At the PBEsol on HSE06 geometries level, an O interstitial in bixbyite In2O3 (space group Ia-3, cubic) (charge +1, spin 1/2, about C1 symmetry, nucleus: In with 6 O at 2.16 to 2.23 Å, 4.69 Å from the atom with the most spin) (remark: the isotropic part lacks core polarization) shows an isotropic ¹¹⁵In hyperfine coupling a of -6.43 MHz and an axial ¹¹⁵In hyperfine coupling b (A∥ = a + 2b) of 0.81 MHz.